Calculated properties

Ba2In5Al3 (P-4m2), +1.5% biaxial strain in the (001) plane, other dimensions held by DFT-PBEsol (remark: doubtful) -> N(E) within ~0.2 eV of E_F 0.326 states/eV per atom
Fe2AlS2 (I4/mmm) by DFT-PBEsol -> N(E) within ~0.2 eV of E_F 0.297 states/eV per atom
AuLa3N3 (P4/mmm) by vdW-DF-C09 -> N(E) within ~0.2 eV of E_F 0.268 states/eV per atom
Ni5PdIn2 (I4/mmm) by optB88-vdW -> N(E) within ~0.2 eV of E_F 1.027 states/eV per atom, electron spin polarization in an energy window around E_F -45.95 %, largest on-site spin moment 0.276 Bohr magnetons
PbU (P4/mmm) by PBEsol+SOC -> N(E) within ~0.2 eV of E_F 2.903 states/eV per atom, largest on-site spin moment 2.361 Bohr magnetons, maximum absolute local orbital moment 1.866 Bohr magnetons
AuInSn4 (I-4m2) by DFT-PBEsol -> N(E) within ~0.2 eV of E_F 0.545 states/eV per atom
BaSe3Ti (P63/mmc), [0001] axis strained by +2%, remaining dimensions unchanged by rMS-RPBEl (remark: doubtful) -> N(E) within ~0.2 eV of E_F 0.227 states/eV per atom
LaTiAgN (Cmcm) by DFT (r2SCAN) -> N(E) within ~0.2 eV of E_F 0.510 states/eV per atom
InPbSb (P63mc) by TM -> N(E) within ~0.2 eV of E_F 0.402 states/eV per atom
GdScSi (I4/mmm), (001) in-plane biaxial strain of +3% by PBEsol+SOC -> N(E) within ~0.2 eV of E_F 0.998 states/eV per atom, largest on-site spin moment 6.932 Bohr magnetons, maximum absolute local orbital moment 0.037 Bohr magnetons
Pd5Pt (P-62m) by r²SCAN-L -> N(E) within ~0.2 eV of E_F 2.315 states/eV per atom
NiPd2 (C2/m), at 16 GPa by WC -> N(E) within ~0.2 eV of E_F 1.503 states/eV per atom, electron spin polarization in an energy window around E_F -61.93 %, largest on-site spin moment 0.822 Bohr magnetons
Se4Te2V3 (Cm), +1% strain applied along the [010] axis by optB88-vdW -> N(E) within ~0.2 eV of E_F 0.562 states/eV per atom
CrMn3Ta4 (P4/mmm) by rMS-RPBEl -> N(E) within ~0.2 eV of E_F 0.430 states/eV per atom, electron spin polarization in an energy window around E_F -32.65 %, largest on-site spin moment 0.585 Bohr magnetons
MnCu2Ga (F-43m) by DFT-PBEsol -> N(E) within ~0.2 eV of E_F 0.421 states/eV per atom, mean magnitude of the group velocity on the Fermi surface 5.982 10⁵ m/s, electron spin polarization in an energy window around E_F -15.39 %, VRH shear modulus G 34.61 GPa, E_VRH 95.92 GPa, largest on-site spin moment 3.170 Bohr magnetons
AlFe6Ge2 (P-62m) by DFT (LDA) -> N(E) within ~0.2 eV of E_F 0.790 states/eV per atom, electron spin polarization in an energy window around E_F -47.27 %, largest on-site spin moment 2.279 Bohr magnetons